CdGe5K2S12 (space group P1) by r2SCAN+rVV10 => theoretical density 3.20 g cm⁻³, cohesive energy 3.69 eV atom⁻¹
FeO3Pr (space group Pnma) by r2SCAN+U => bulk modulus K 180 GPa
Br2I2Te (space group P-1) by r2SCAN+rVV10 => theoretical density 4.71 g cm⁻³, energy relative to the most stable decomposition products 6 meV atom⁻¹, cohesive energy 1.91 eV atom⁻¹
Rb2PtS2 (space group Immm) by r2SCAN+rVV10 => magnetic moment per atom 0.00 Bohr magnetons per atom
aluminum arsenide by HSE => calculated direct band gap 2.93 eV; vs experiment: smallest direct gap = 3.03 eV (zincblende, 300 K, excitonic gap, high impurity content, photoluminescence)
LiLuGe (space group P63mc) by r²SCAN => theoretical density 7.56 g cm⁻³, energy relative to the most stable decomposition products 31 meV atom⁻¹, cohesive energy 3.99 eV atom⁻¹, total density of states (TDOS) at E_F 0.14 per eV per atom
CoCs3CuO5 (space group P-1) by r²SCAN => V/N 22.0 A^3/atom
MgAl2P2 (space group P63/mmc) by r²SCAN => V/N 19.5 A^3/atom
Co2Fe4PSi (space group P-4m2) by r2SCAN+rVV10 => V/N 10.6 A^3/atom
CuLiO2 (space group C2/m) by r2SCANh => calculated bandgap 1.81 eV
ClGe2H3I2 (space group P1) by rev-vdW-DF2 => theoretical density 3.71 g cm⁻³, energy relative to the most stable decomposition products 114 meV atom⁻¹
Fr3FeCl5 (space group Cmcm) by r2SCAN+U+rVV10 => magnetic moment per atom 0.00 Bohr magnetons per atom